With optPBE-vdW, we obtain for substitutional Pb on the Sb site (Pb_Sb) in tetragonal Ni9Zn2Sb (nickel zinc antimonide) (P4/mmm) (1 of 4 replaced) a density of states within about 0.4 eV of the Fermi level of 1.070 states/eV per atom, a spin polarisation near the Fermi level of -27.41 %, a net spin moment of the cell of 9.358 μB and a largest spin moment on one atom of 0.402 μB. With DFT (r2SCAN), we obtain for substitutional N on the S site (N_S) in triclinic As3PS2Sc6 (P-1) (1 of 6 replaced) a density of states within about 0.4 eV of the Fermi level of 0.272 states/eV per atom.